DFT results

r²SCAN+rVV10 gives cubic Li2InAs (Fm-3m) a volume per atom of 18.0 A^3/atom.
r²SCAN+rVV10 predicts that trigonal Ca2HgN (P-3m1) has a volume per atom of 21.4 A^3/atom.
r2SCAN predicts that pyrochlore Y2Pt2O7 has a ρ of 8.55 g/cc, a ΔE vs. competing phases of -120 meV atom⁻¹ and a crystal binding energy relative to isolated atoms of 5.84 eV per atom.
HSE06 gives rhombohedral Ca2PbMoO6 (R3) a theoretical smallest direct gap of 3.19 eV and a theoretical energy gap including spin-orbit interaction of 2.97 eV.
r2SCAN predicts that monoclinic TlI3 (C2/m) has a total magnetic moment per atom of 0.00 Bohr magnetons per atom.
r²SCAN+rVV10 predicts that cubic Cu3AuTiSe4 (P-43m) has a volume per atom of 20.7 A^3/atom.
r2SCAN gives tetragonal CsHSe (P4/nmm) a ρ of 3.98 g/cc and a crystal binding energy relative to isolated atoms of 2.69 eV per atom.
r2SCAN predicts that tetragonal LiSr2SbO (P4/mmm) has a ρ of 4.55 g/cc, a ΔE vs. competing phases of 64 meV atom⁻¹ and a crystal binding energy relative to isolated atoms of 3.92 eV per atom.